Simulation summary

With r²SCAN, we obtain for TiSc2GeN (P4/mmm) a density of 4.794 g/cm³, a mean distance to the nearest neighbour of 2.281 Å, a lattice constant a of 4.388 Å, a lattice constant c of 4.037 Å and a mean distance from the Ge site to its 12 nearest neighbours of 3.022 Å.